Computed values

r2SCAN+rVV10 run on a rearranged form of bare C54-TiSi2(001), after adsorbing 5.1 F per nm², 1.57 nm² cell (remark: a rebuilt layer, which a real surface needn't reach; from a provisional projection) finished: mean ICOHP prior to modification of the retained back-bonds to Si and Ti neighbours, for surface Ti later bound to 1 newly introduced F = -1.90 eV, ⟨ICOHP⟩ after modification (intact back bonds to Si and Ti, surface Ti with 1 added F) = -1.41 eV